{"compound": "monoclinic GaInN2", "space_group": "Cm", "method": "PBE", "remark": "doubtful: it includes the strain energy of another functional's geometry", "mixing energy relative to InN and GaN in the P63mc structure [meV per atom]": 18.76}